We ran r2SCAN+rVV10 on the (001) surface of MgHg2CdSe4 (I-42m) and found that its specific surface energy is 0.28 J m-2.